AgCu2In intermetallic (No. 123)
functional: PBEsol+D3
remark: doubtful
average vF: 11.42 10⁵ m/s

cubic ReO3 (No. 221)
functional: r2SCAN meta-GGA
average vF: 8.710 10⁵ m/s

Mn2PBr (No. 160)
functional: DFT-LDA
average vF: 2.235 10⁵ m/s
largest single-site spin moment (m_max): 3.679 Bohr magnetons

HfTiGe2 (Amm2), +3% biaxial strain in the (001) plane, other dimensions held
functional: DFT (PBEsol)
remark: doubtful
average vF: 3.654 10⁵ m/s

Ag
functional: DFT (PBE)
average vF: 13.90 10⁵ m/s

TlPb2 intermetallic (No. 191)
functional: r2SCAN meta-GGA
remark: doubtful
average vF: 10.34 10⁵ m/s

simple cubic Sb
functional: DFT (PBEsol)
average vF: 16.20 10⁵ m/s
G_Hill: 23.84 GPa
Hill Young's modulus EH: 63.63 GPa
elastic tensor component C11: 157.5 GPa
elastic tensor component C12: 17.26 GPa
elastic tensor component C44: 9.21 GPa
experiment: Sb (R-3m): Young's modulus = 77.9 GPa (as-cast); Sb (trigonal, R-3m): shear modulus = 20 GPa

hexagonal close-packed Pt
functional: AM05
average vF: 3.777 10⁵ m/s
total energy with respect to the face-centered cubic phase: 70.33 meV/atom

ZrN (P63/mmc), -1.5% biaxial strain in the (11-20) plane, other dimensions held
functional: DFT (PBEsol)
remark: doubtful
average vF: 4.859 10⁵ m/s

Ga3Li intermetallic (No. 221), -2.4% equibiaxial strain in (111)
functional: r2SCAN meta-GGA
remark: doubtful
average vF: 13.12 10⁵ m/s

L11 CuNi (No. 166)
functional: r2SCAN meta-GGA
average vF: 3.700 10⁵ m/s